| formula | system | method | remark | gas-phase electronic term ΔE‡_gas of the Gibbs energy of activation at 25 °C [kJ/mol] | solvation part of ΔG_act (continuum model, T = 25 °C) [kJ/mol] | zero-point vibrational energy (ZPVE) contribution to the Gibbs energy of activation at 25 °C [kJ/mol] | thermal correction to ΔH‡ at 25 °C (ZPE not included) [kJ/mol] | −TΔ‡S (25 °C) [kJ/mol] |
|---|---|---|---|---|---|---|---|---|
| Ge-Sn bond oxidation in GeSn (modeled as a GeH3-SnH3 cluster) by peracetic acid (PAA) in aqueous solution | oxidation by a one-step mechanism, 1 mol dm⁻³ etchant, 3 explicit water molecules added | ωB97M-V/SMD//B3LYP-D4 | this method missed its lab check; B3LYP-D4 and ωB97M-V disagree, so the saddle may be misplaced; probably too high, as this functional overestimates saddles with a long O-O bond | 107.7 | -13.7 | -1.4 | 3.6 | 42.8 |
| cleavage of the Si–N bond of the silicon nitride cluster model Si(NH2)3-NH2 by H3PO4 in aqueous solution | associative pathway, 3 additional explicit waters, etchant concentration 1 mol/L | ωB97M-V/SMD//B3LYP-D4 | this method missed its lab check; ωB97M-V's Si-N barriers are far below those from measured etch rates | 110.5 | -75.1 | 4.2 | -1.8 | 3.4 |
| aqueous cleavage of the Si-H bond of Si(OSiH3)3-H (a cluster model of silicon's native oxide) by HO2⁻ (keeping its O-O bond) | associative pathway, 3 additional explicit waters, etchant concentration 1 mol/L | ωB97M-V/SMD//B3LYP-D4 | this method missed its lab check | 74.4 | -10.5 | -13.1 | -1.3 | 1.7 |
| the aqueous cleavage of the Si-N bond of Si(NH2)3-NHSiF3 (a cluster model of silicon nitride) by HF with H3O⁺ | 3 further explicit waters, etchant at 1 mol/L, its parts already together, associative path | ωB97M-V/SMD//B3LYP-D4 | this method missed its lab check; probably overstates the barrier, as another protonated group would leave first; ωB97M-V's Si-N barriers are far below those from measured etch rates | 87.1 | 15.5 | -14.2 | -3.7 | 7.8 |
| acid hydrolysis of the Ga–P bond in the GaP cluster model Ga(OH)2(H2O)-PH2 by aqueous H3O⁺ | with 6 extra water molecules treated explicitly, 1 mol L⁻¹ etchant, via hydrolysis | ωB97M-V/SMD//B3LYP-D4 | this method missed its lab check; the metal has fewer neighbors than in many solids, so may react far more easily than its film; the metal may hold too few waters; ωB97M-V's barriers on metals are below measured ones | 93.4 | -11.1 | -12.5 | -2.3 | 4.3 |
| reaction SiH2(OH)-Si(OH)3 + H2O (Si-Si cleavage, aqueous, Si cluster model) | model with 3 extra explicit waters, reacting associatively in pure water | ωB97M-V/SMD//B3LYP-D4 | this method missed its lab check | 43.3 | 8.3 | 8.9 | -4.7 | 53.2 |
| aqueous-phase reaction of H3PO4 with SiH2(SiH3)-SiH3 (Si cluster model) that breaks the Si-Si bond | extra explicit H2O: 3, etchant: 1 mol/L, pathway: direct, no adduct | ωB97M-V/SMD//B3LYP-D4 | this method missed its lab check | 53.2 | 27.8 | -2.5 | -2.2 | 57.2 |
| splitting of GeF3-OSiH3 (model cluster for the oxide of SiGe) at its Ge–O bond with HF2⁻ as the etchant in aqueous medium | associative pathway, 3 additional explicit waters, etchant concentration 1 mol/L | ωB97M-V/SMD//B3LYP-D4 | this method missed its lab check | -28.5 | 77.8 | 0.2 | 0.7 | -3.5 |
| aqueous-phase scission of the gallium–arsenic bond in GaCl2(H2O)-AsH2 (a molecular model for GaAs) by HF | plus 3 explicit H2O, etchant conc. 1 M, route beginning with attachment of the incoming group to the metal | ωB97M-V/SMD//B3LYP-D4 | this method missed its lab check; the metal has fewer neighbors than in many solids, so may react far more easily than its film; the metal may hold too few waters; ωB97M-V's barriers on metals are below measured ones | -23.8 | 23.5 | -2.3 | 0.1 | 52.6 |
| the aqueous cleavage of the Si-O bond of Si(OH)3-OSiH3 (a cluster model of SiO2) by acid hydrolysis with H3O⁺ | no further explicit waters, etchant at 1 mol/L, associative path | ωB97M-V/SMD//B3LYP-D4 | this method missed its lab check; with so few waters the separated reactants lie too high, so the etchant seems too reactive | -150.3 | 190.0 | 1.0 | 0.0 | 35.5 |
| Si–N bond cleavage in Si(NHSiH3)(NH2)2-NHSiH3 (silicon nitride cluster model) via acid hydrolysis with aqueous H3O⁺ | associative pathway, 3 additional explicit waters, etchant concentration 1 mol/L | ωB97M-V/SMD//B3LYP-D4 | this method missed its lab check; probably overstates the barrier, as another protonated group would leave first; ωB97M-V's Si-N barriers are far below those from measured etch rates | 51.1 | 10.4 | -2.7 | -5.6 | 13.5 |
| aqueous-phase scission of the indium–nitrogen bond in InCl2(H2O)-NH2 (a molecular model for InN) by HCl | pathway with the new ligand coordinating to the metal first, 3 additional explicit waters, preformed etchant complex at 1 mol/L | ωB97M-V/SMD//B3LYP-D4 | this method missed its lab check; the metal has fewer neighbors than in many solids, so may react far more easily than its film; the metal may hold too few waters; ωB97M-V's barriers on metals are below measured ones | 31.3 | 22.9 | -5.2 | -0.5 | 1.0 |
| Si–O bond cleavage in Si(OH)F2-OSiH3 (a cluster model of SiO2) by HF2⁻ in aqueous solution | associative pathway, 3 additional explicit waters, etchant concentration 1 mol/L | ωB97M-V/SMD//B3LYP-D4 | this method missed its lab check | 71.9 | -40.9 | -3.9 | -2.8 | 7.1 |
| aqueous cleavage of the Si-O bond of Si(CH3)3-OSi(OH)3 (a cluster model of a silylated oxide or low-k film) by acetic acid | associative pathway, 3 additional explicit waters, etchant concentration 1 mol/L | ωB97M-V/SMD//B3LYP-D4 | this method missed its lab check | 102.5 | -56.1 | 11.9 | -4.0 | 63.1 |
| the aqueous cleavage of the Si-O bond of Si(OH)3-OSi(OH)3 (a cluster model of SiO2) by acid hydrolysis with H3O⁺ | no further explicit waters, etchant at 1 mol/L, associative path | ωB97M-V/SMD//B3LYP-D4 | this method missed its lab check; with so few waters the separated reactants lie too high, so the etchant seems too reactive | 47.1 | 49.9 | -8.3 | 2.3 | -3.2 |
| the aqueous cleavage of the Si-O bond of Si(C2H5)(OH)2-OSiH3 (a cluster model of a low-k film or a silane's monolayer) by water (helped by H3PO4) | 3 further explicit waters, etchant at 1 mol/L, associative path | ωB97M-V/SMD//B3LYP-D4 | this method missed its lab check | -9.2 | 35.9 | 8.6 | -6.7 | 71.7 |